Simulation summary

Crystal, Space group, Case, Functional, Remark, Result
ZrFe3B2, No. 191, "point defect N_B, 1 out of 12", HSE06, doubtful: it includes the strain energy of another functional's geometry, energy of substitution 1.53 eV
La2Au3AgAl4, P-4m2, "neutral Ag-on-Au antisite (5-fold site), 30-atom cell", r²SCAN, -, "avg. 1NN radial relaxation around the defect (+ outward, − inward) 0.032 Å; largest host-atom relaxation distance 0.032 Å"
RhNi4, No. 87, -, LDA, -, density of states within about 0.2 eV of the Fermi energy 1.506 states/eV per atom; spin polarization near E_F -42.64 %; maximum spin magnetic moment on a single atom 0.676 Bohr magnetons
(110)-oriented Y5Sc4Rh4 surface, No. 87, 8.3 Å thin film, HISS, -, density of states within about 0.2 eV of the Fermi energy 0.786 states/eV per atom
monoclinic FeAsO4, -, "point defect Ni_Fe, 1 out of 8", r²SCAN, "not the ground state; doubtful: a missing or small moment may come from starting with too little spin, or none", total spin magnetic moment of the cell 36 Bohr magnetons
Ti4Cu3Ag3, No. 38, -, r2SCAN+D3(BJ)-ATM, not the ground state; doubtful: it includes the strain energy of another functional's geometry, enthalpy of formation 0.06 eV per atom
(010)-oriented Y3Cu4Zn2 surface, No. 12, 8.5 Å thin film, PBEsol, -, specific surface energy 1.42 J m⁻²
(100)-oriented SmRh2Ge2 surface, No. 139, 4.1 Å thin film, HISS, -, density of states within about 0.2 eV of the Fermi energy 0.460 states/eV per atom; spin polarization near E_F 7.83 %; maximum spin magnetic moment on a single atom 5.879 Bohr magnetons
(110)-oriented MnCoPtGa surface, No. 216, 8.4 Å thin film, rev-vdW-DF2, -, workfunction 4.97 eV
ScTiIrNi, No. 216, "point defect Pt_Ni, 1 out of 8", optB88-vdW, -, density of states within about 0.4 eV of the Fermi energy 0.910 states/eV per atom
CaLa2In, No. 123, "point defect La_In[0], 32 atoms per supercell", r²SCAN, -, "avg. 1NN radial relaxation around the defect (+ outward, − inward) 0.058 Å; largest host-atom relaxation distance 0.100 Å"
InCrS3, -, "point defect Cr_In[0] in a sheet, 20 atoms per supercell", HSE06, -, computed widest DOS gap near the Fermi level E_F 2.071 eV; computed HOMO-LUMO gap 2.071 eV; total spin magnetic moment of the cell 15 Bohr magnetons; maximum spin magnetic moment on a single atom 3.022 Bohr magnetons
TaRu3Ge2, P4/mmm, "(101) surface, 11.4 Å film", HSE12, -, density of states within about 0.2 eV of the Fermi energy 0.279 states/eV per atom
Cr2Ta2C3, No. 2, -, v2-sregTM, -, density of states within about 0.4 eV of the Fermi energy 0.498 states/eV per atom
BeY3CrS7, No. 173, "point defect S_i[0], 24 atoms per supercell, pure elements as reference", HSE06, not the ground state; doubtful: it includes the strain energy of another functional's geometry, formation energy E_f 1.49 eV
Mn2VPO7, No. 8, "point defect Zn_Mn, 1 out of 8", PBEsol, doubtful: the cell isn't fully relaxed, computed widest DOS gap near the Fermi level E_F 0.467 eV; computed HOMO-LUMO gap 0.467 eV
(11-20)-oriented RhPt3 surface, No. 166, 8.2 Å thin film, r²SCAN, -, mean distance to the closest neighbouring atom 2.651 Å; separation of the film's two opposite outermost atomic planes 6.734 Å; smallest interatomic separation 2.561 Å
(11-20)-oriented HfZr2NbN4 surface, No. 160, 7.9 Å thin film, r2SCAN+SOC, -, workfunction 3.25 eV
Zr6RuIn, No. 148, "point defect V_Ru[0], 32 atoms per supercell", HSE06, -, density of states within about 0.4 eV of the Fermi energy 0.742 states/eV per atom
YGe3, Cmcm, -, r²SCAN, -, enthalpy of formation -0.48 eV per atom
Rh2O3(II)-type Al2O3, -, "point defect Hg_Al, 1 out of 16", PBEsol, doubtful: the cell isn't fully relaxed, total spin magnetic moment of the cell 1 Bohr magnetons; maximum spin magnetic moment on a single atom 0.219 Bohr magnetons
GaInSe3, No. 36, -, SevenNet-0+D3(BJ) (machine-learned potential), -, incompressibility 32 GPa
L21 ZrNi2In, -, "point defect Ti_Zr, 1 out of 8", PBEsol, -, density of states within about 0.4 eV of the Fermi energy 0.734 states/eV per atom
D011 NiAl3, -, "point defect Sn_Ni, 1 out of 8", r²SCAN, -, density of states within about 0.4 eV of the Fermi energy 0.246 states/eV per atom
HfTaW2Si2, Fmm2, "neutral Hf vacancy, 36-atom cell", mBEEF, -, density of states within about 0.4 eV of the Fermi energy 0.646 states/eV per atom
MgTiZn2, No. 225, -, PET-MAD-S 1.6 (machine-learned potential), -, G_H 36.35 GPa; Hill Young's modulus E_H 94.26 GPa; c11 101.4 GPa; c12 65.11 GPa; c44 57.73 GPa; ν_H 0.296
(101)-oriented Lu2Cu2In surface, No. 127, 9.8 Å thin film, r²SCAN, doubtful, density of states within about 0.2 eV of the Fermi energy 0.655 states/eV per atom
HfCo4Ge6, No. 121, -, HSE06, -, density of states within about 0.4 eV of the Fermi energy 0.371 states/eV per atom
(100)-oriented PbSnO3 surface, No. 12, 12.5 Å thin film, MVS, -, E_vac − E_VBM 6.79 eV
Mg3Y3RhCuZn, No. 143, "point defect V_Y[0], 27 atoms per supercell", MGGAC, -, density of states within about 0.4 eV of the Fermi energy 0.689 states/eV per atom
K2CdCl4, C2/m, "(100) surface, 11.5 Å film", r2SCAN+D3(BJ), -, specific surface energy 0.30 J m⁻²
Sr3Pd3Si, No. 2, "point defect Si_i[0], 28 atoms per supercell, pure elements as reference", HSE06, doubtful: it includes the strain energy of another functional's geometry, formation energy E_f 0.61 eV